Computed values

Formula; Symmetry; System; Theory; Remark; Result
Mg1 N4 Sr2 W1; Pmmn, #59; mobile electrons; r2SCAN with spin–orbit coupling; -; "Seebeck coefficient S at T = 900 K and doping concentration 1e+18 cm⁻³ -672 μV/K; Seebeck coefficient S at T = 900 K and doping concentration 1e+19 cm⁻³ -474 μV/K; Seebeck coefficient S at T = 900 K and doping concentration 1e+20 cm⁻³ -277 μV/K; Seebeck coefficient S at T = 900 K and doping concentration 1e+21 cm⁻³ -98 μV/K"
Ag2 Mg1 Se4 Si1; I-42m, #121; mobile electrons; r2SCAN with spin–orbit coupling; -; "Seebeck coefficient S at T = 900 K and doping concentration 1e+18 cm⁻³ -419 μV/K; Seebeck coefficient S at T = 900 K and doping concentration 1e+19 cm⁻³ -229 μV/K; Seebeck coefficient S at T = 900 K and doping concentration 1e+20 cm⁻³ -86 μV/K"
Cd1 Ge2 Mg1 P4; I-4, #82; mobile electrons; HSE06 with spin–orbit coupling; -; "Seebeck coefficient S at T = 900 K and doping concentration 1e+18 cm⁻³ -699 μV/K; Seebeck coefficient S at T = 900 K and doping concentration 1e+19 cm⁻³ -501 μV/K; Seebeck coefficient S at T = 900 K and doping concentration 1e+20 cm⁻³ -308 μV/K; Seebeck coefficient S at T = 900 K and doping concentration 1e+21 cm⁻³ -142 μV/K"
IrP2; P21/c; electrons; HSE06 with spin–orbit coupling; -; "Seebeck coefficient S at T = 900 K and doping concentration 1e+18 cm⁻³ -615 μV/K; Seebeck coefficient S at T = 900 K and doping concentration 1e+19 cm⁻³ -438 μV/K; Seebeck coefficient S at T = 900 K and doping concentration 1e+20 cm⁻³ -246 μV/K; Seebeck coefficient S at T = 900 K and doping concentration 1e+21 cm⁻³ -101 μV/K"
F3 Y1; Cmcm, #63; p-type conduction; r2SCAN with spin–orbit coupling; -; "Seebeck coefficient S at T = 900 K and doping concentration 1e+18 cm⁻³ 919 μV/K; Seebeck coefficient S at T = 900 K and doping concentration 1e+19 cm⁻³ 721 μV/K; Seebeck coefficient S at T = 900 K and doping concentration 1e+20 cm⁻³ 522 μV/K; Seebeck coefficient S at T = 900 K and doping concentration 1e+21 cm⁻³ 325 μV/K"
K4UO5; P-1; holes; HSE06 with spin–orbit coupling; The holes are so heavy that they may hop rather than move in bands, which the calculation assumes; "Seebeck coefficient S at T = 900 K and doping concentration 1e+18 cm⁻³ 832 μV/K; Seebeck coefficient S at T = 900 K and doping concentration 1e+19 cm⁻³ 634 μV/K; Seebeck coefficient S at T = 900 K and doping concentration 1e+20 cm⁻³ 435 μV/K; Seebeck coefficient S at T = 900 K and doping concentration 1e+21 cm⁻³ 233 μV/K"
Lu2 O7 Ta2; Fd-3m, #227; p-type conduction; HSE06 with spin–orbit coupling; -; "Seebeck coefficient S at T = 900 K and doping concentration 1e+18 cm⁻³ 36 μV/K; Seebeck coefficient S at T = 900 K and doping concentration 1e+19 cm⁻³ 38 μV/K; Seebeck coefficient S at T = 900 K and doping concentration 1e+20 cm⁻³ 52 μV/K; Seebeck coefficient S at T = 900 K and doping concentration 1e+21 cm⁻³ 44 μV/K"
Ca4Mg[B4O6(OH)6](CO3)2; C2/m; holes; HSE06 with spin–orbit coupling; The holes are so heavy that they may hop rather than move in bands, which the calculation assumes; "Seebeck coefficient S at T = 900 K and doping concentration 1e+18 cm⁻³ 820 μV/K; Seebeck coefficient S at T = 900 K and doping concentration 1e+19 cm⁻³ 621 μV/K; Seebeck coefficient S at T = 900 K and doping concentration 1e+20 cm⁻³ 423 μV/K; Seebeck coefficient S at T = 900 K and doping concentration 1e+21 cm⁻³ 228 μV/K"
tri-α-PbO2-type ZnTa2O6; -; p-type conduction; HSE06 with spin–orbit coupling; -; "Seebeck coefficient S at T = 900 K and doping concentration 1e+18 cm⁻³ 834 μV/K; Seebeck coefficient S at T = 900 K and doping concentration 1e+19 cm⁻³ 635 μV/K; Seebeck coefficient S at T = 900 K and doping concentration 1e+20 cm⁻³ 437 μV/K; Seebeck coefficient S at T = 900 K and doping concentration 1e+21 cm⁻³ 241 μV/K"
As2 Ca1 O6; P-31m, #162; p-type conduction; HSE06 with spin–orbit coupling; The holes are so heavy that they may hop rather than move in bands, which the calculation assumes; "Seebeck coefficient S at T = 900 K and doping concentration 1e+18 cm⁻³ 920 μV/K; Seebeck coefficient S at T = 900 K and doping concentration 1e+19 cm⁻³ 721 μV/K; Seebeck coefficient S at T = 900 K and doping concentration 1e+20 cm⁻³ 523 μV/K; Seebeck coefficient S at T = 900 K and doping concentration 1e+21 cm⁻³ 325 μV/K"
Bi2 In1 O6 Y1; P21/c, #14; p-type conduction; r2SCAN with spin–orbit coupling; -; "Seebeck coefficient S at T = 900 K and doping concentration 1e+18 cm⁻³ 819 μV/K; Seebeck coefficient S at T = 900 K and doping concentration 1e+19 cm⁻³ 621 μV/K; Seebeck coefficient S at T = 900 K and doping concentration 1e+20 cm⁻³ 422 μV/K; Seebeck coefficient S at T = 900 K and doping concentration 1e+21 cm⁻³ 222 μV/K"
Bi4 Ge1 S7; Cm, #8; p-type conduction; HSE06 with spin–orbit coupling; -; "Seebeck coefficient S at T = 900 K and doping concentration 1e+18 cm⁻³ -150 μV/K; Seebeck coefficient S at T = 900 K and doping concentration 1e+19 cm⁻³ 255 μV/K; Seebeck coefficient S at T = 900 K and doping concentration 1e+20 cm⁻³ 305 μV/K; Seebeck coefficient S at T = 900 K and doping concentration 1e+21 cm⁻³ 116 μV/K"
O5 Sn2 Zn1; Cmcm, #63; p-type conduction; r2SCAN with spin–orbit coupling; -; "Seebeck coefficient S at T = 900 K and doping concentration 1e+18 cm⁻³ 789 μV/K; Seebeck coefficient S at T = 900 K and doping concentration 1e+19 cm⁻³ 590 μV/K; Seebeck coefficient S at T = 900 K and doping concentration 1e+20 cm⁻³ 392 μV/K; Seebeck coefficient S at T = 900 K and doping concentration 1e+21 cm⁻³ 192 μV/K"
La2GaAlO6; C2/m; electrons; r2SCAN with spin–orbit coupling; -; "Seebeck coefficient S at T = 900 K and doping concentration 1e+18 cm⁻³ -599 μV/K; Seebeck coefficient S at T = 900 K and doping concentration 1e+19 cm⁻³ -402 μV/K; Seebeck coefficient S at T = 900 K and doping concentration 1e+20 cm⁻³ -212 μV/K; Seebeck coefficient S at T = 900 K and doping concentration 1e+21 cm⁻³ -70 μV/K"
ordered Hf0.5Zr0.5O2; I41md, #109; mobile electrons; HSE06 with spin–orbit coupling; -; "Seebeck coefficient S at T = 900 K and doping concentration 1e+18 cm⁻³ -828 μV/K; Seebeck coefficient S at T = 900 K and doping concentration 1e+19 cm⁻³ -630 μV/K; Seebeck coefficient S at T = 900 K and doping concentration 1e+20 cm⁻³ -432 μV/K; Seebeck coefficient S at T = 900 K and doping concentration 1e+21 cm⁻³ -237 μV/K"
Ca1 O2 Zn1; P3121, #152; mobile electrons; r2SCAN with spin–orbit coupling; -; "Seebeck coefficient S at T = 900 K and doping concentration 1e+18 cm⁻³ -520 μV/K; Seebeck coefficient S at T = 900 K and doping concentration 1e+19 cm⁻³ -324 μV/K; Seebeck coefficient S at T = 900 K and doping concentration 1e+20 cm⁻³ -145 μV/K"
CaSi2B2O8; P-1; electrons; HSE06 with spin–orbit coupling; -; "Seebeck coefficient S at T = 900 K and doping concentration 1e+18 cm⁻³ -658 μV/K; Seebeck coefficient S at T = 900 K and doping concentration 1e+19 cm⁻³ -460 μV/K; Seebeck coefficient S at T = 900 K and doping concentration 1e+20 cm⁻³ -270 μV/K; Seebeck coefficient S at T = 900 K and doping concentration 1e+21 cm⁻³ -113 μV/K"
CaZn(AsO4)F; C2/c; electrons; r2SCAN with spin–orbit coupling; -; "Seebeck coefficient S at T = 900 K and doping concentration 1e+18 cm⁻³ -528 μV/K; Seebeck coefficient S at T = 900 K and doping concentration 1e+19 cm⁻³ -331 μV/K; Seebeck coefficient S at T = 900 K and doping concentration 1e+20 cm⁻³ -151 μV/K"
hexagonal Rb3Bi; -; p-type conduction; HSE06 with spin–orbit coupling; -; "Seebeck coefficient S at T = 900 K and doping concentration 1e+18 cm⁻³ -76 μV/K; Seebeck coefficient S at T = 900 K and doping concentration 1e+19 cm⁻³ -75 μV/K; Seebeck coefficient S at T = 900 K and doping concentration 1e+20 cm⁻³ -53 μV/K; Seebeck coefficient S at T = 900 K and doping concentration 1e+21 cm⁻³ 106 μV/K"
Hf1 Te5; Cmcm, #63; p-type conduction; r2SCAN with spin–orbit coupling; The undoped crystal's own electrons and holes change the coefficient by 10 μV/K or more up to 10¹⁹ per cm³ at 300 K, up to 10²⁰ at 600 K and up to 10²⁰ at 900 K, and the second set's often at heavier doping and lower temperature too. Those values, of which some even have their sign reversed, hang on the gap, and on giving electrons and holes the same relaxation time. r2SCAN can close a real gap. HSE06 gives these bands a gap of 0.06 eV; "Seebeck coefficient S at T = 900 K and doping concentration 1e+18 cm⁻³ -58 μV/K; Seebeck coefficient S at T = 900 K and doping concentration 1e+19 cm⁻³ -48 μV/K; Seebeck coefficient S at T = 900 K and doping concentration 1e+20 cm⁻³ 49 μV/K"
O4 Sn1 Ti1; I41md, #109; p-type conduction; r2SCAN with spin–orbit coupling; -; "Seebeck coefficient S at T = 900 K and doping concentration 1e+18 cm⁻³ 712 μV/K; Seebeck coefficient S at T = 900 K and doping concentration 1e+19 cm⁻³ 514 μV/K; Seebeck coefficient S at T = 900 K and doping concentration 1e+20 cm⁻³ 318 μV/K; Seebeck coefficient S at T = 900 K and doping concentration 1e+21 cm⁻³ 141 μV/K"
ordered CaSe0.5S0.5; R-3m, #166; p-type conduction; r2SCAN with spin–orbit coupling; -; "Seebeck coefficient S at T = 900 K and doping concentration 1e+18 cm⁻³ 655 μV/K; Seebeck coefficient S at T = 900 K and doping concentration 1e+19 cm⁻³ 458 μV/K; Seebeck coefficient S at T = 900 K and doping concentration 1e+20 cm⁻³ 269 μV/K; Seebeck coefficient S at T = 900 K and doping concentration 1e+21 cm⁻³ 121 μV/K"
Ba2 F1 O3 Y1; P4/nmm, #129; mobile electrons; r2SCAN with spin–orbit coupling; -; "Seebeck coefficient S at T = 900 K and doping concentration 1e+18 cm⁻³ -588 μV/K; Seebeck coefficient S at T = 900 K and doping concentration 1e+19 cm⁻³ -390 μV/K; Seebeck coefficient S at T = 900 K and doping concentration 1e+20 cm⁻³ -195 μV/K"
Cu2 Hg1 S3 Sn1 Te1; Cm, #8; mobile electrons; HSE06 with spin–orbit coupling; -; "Seebeck coefficient S at T = 900 K and doping concentration 1e+18 cm⁻³ -260 μV/K; Seebeck coefficient S at T = 900 K and doping concentration 1e+19 cm⁻³ -202 μV/K; Seebeck coefficient S at T = 900 K and doping concentration 1e+20 cm⁻³ -108 μV/K"